When an MFM capacitor at V = 0 (film: Pca21 Hf0.5Zr0.5O2 (001), both electrodes: Mo (110)) (8 cation planes thick, ordered alloy, bcc Mo strained to fit the film, abrupt single-domain model, polarization counted from cubic fluorite, with 1 O removed for each outermost cation at its top interface, at the top electrode) is calculated with PBEsol with a finer k-mesh on r2SCAN+rVV10 geometries (remark: the same calculation in r2SCAN+rVV10 missed its lab check; includes any change in the interface's bonding), the change in the electron barrier on polarization switching (pointing away from the electrode minus toward it) is 0.74 eV. We ran r2SCAN+rVV10 on a shorted thin-film capacitor of wurtzite-structured Al0.67Sc0.33N(0001) with Ti-terminated TiN(111) as top and bottom electrodes (8 cation planes thick, ordered alloy with zigzag chains of the rarer cation, rock-salt TiN strained to fit the film, single domain, with Al in place of the metal of the electrode's first plane at its top interface, at the bottom electrode) (remark: this method missed its lab check; the electrode is strained by up to 5.6%; an interface reacted; includes any change in the interface's bonding) and found that its change in the electron barrier on polarization switching (pointing away from the electrode minus toward it) is -1.05 eV and its effective screening length is -0.041 Å. When a shorted capacitor of wurtzite Al0.67Sc0.33N (0001) between Pt(111) electrodes (8 cation planes thick, ordered alloy with zigzag chains of the rarer cation, fcc Pt strained to fit the film, abrupt single-domain model, with Ru in place of the metal of the electrode's first plane at its top interface, at the bottom electrode) is calculated with LDA on r2SCAN+rVV10 geometries (remark: the same calculation in r2SCAN+rVV10 missed its lab check; an electrode reconstructed; includes any change in the interface's bonding), the change in the electron barrier on polarization switching (pointing away from the electrode minus toward it) is -0.38 eV. When an MFM capacitor at V = 0 (film: Pca21 HfO2 (001), both electrodes: W (110)) (8 cation planes thick, bcc W strained to fit the film, abrupt single-domain model, polarization counted from cubic fluorite, with 1 O removed for each outermost cation at its top interface, at the top electrode) is calculated with TASK on r2SCAN+rVV10 geometries (remark: the same calculation in r2SCAN+rVV10 missed its lab check; includes any change in the interface's bonding), the change in the electron barrier on polarization switching (pointing away from the electrode minus toward it) is 1.23 eV. When a shorted metal-ferroelectric-metal structure of Pca2_1 Hf0.5Zr0.5O2(001) with N-terminated TiN(111) as top and bottom electrodes (8 cation planes thick, ordered alloy, rock-salt TiN strained to fit the film, abrupt single-domain model, polarization counted from cubic fluorite, with 1/2 O added and 1/2 H added for each outermost cation at its top interface, at the top electrode) is calculated with r2SCAN+rVV10 (remark: this method missed its lab check; an electrode reconstructed; includes any change in the interface's bonding), the change in the electron barrier on polarization switching (pointing away from the electrode minus toward it) is 0.93 eV and the effective screening length is 0.067 Å.